{"formula": "monoclinic K2Ti2O5", "sg": "C2/m", "case": "(111) slab", "xc": "r2SCAN", "surface energy [J/m2]": 0.55}
{"formula": "hexagonal V5MoN6", "sg": "P-62m", "case": "(21-31) slab", "xc": "r2SCAN", "surface energy [J/m2]": 3.34}
{"formula": "cubic LiAu2Sn", "sg": "Fm-3m", "case": "(331) slab", "xc": "r2SCAN", "surface energy [J/m2]": 0.57}
{"formula": "orthorhombic ordered Sn0.5Ge0.5Se0.5S0.5", "sg": "Pmc21", "case": "(010) slab", "xc": "r2SCAN+rVV10", "surface energy [J/m2]": 0.37}
{"formula": "tetragonal ZnIn2GeN4", "sg": "I-4", "case": "(112) slab", "xc": "r2SCAN+rVV10", "remark": "may be polar", "surface energy [J/m2]": 2.13}
{"formula": "BiRhSe", "sg": "P213", "case": "(110) surface", "xc": "r2SCAN+rVV10", "surface energy [J/m2]": 1.30}
{"formula": "monoclinic Y4ZrRuRhN", "sg": "C2", "case": "(311) slab", "xc": "PBEsol", "surface energy [J/m2]": 1.45}
{"formula": "tetragonal Pb2FeTaO6", "sg": "I4mm", "case": "(001) slab", "xc": "r2SCAN", "remark": "may be polar", "surface energy [J/m2]": 0.99}